{"compound": "rhombohedral FeF3", "space_group": "R-3c, no. 167", "method": "hybrid DFT (HSE06)", "calculated energy gap [eV]": 5.5}
{"compound": "PuY2Tl3Se6", "space_group": "C2/m, no. 12", "method": "r2SCAN+rVV10", "absolute difference between majority- and minority-spin VBM energies [eV]": 0.02, "energy separation between the spin-up and spin-down conduction band minima [eV]": 0.82}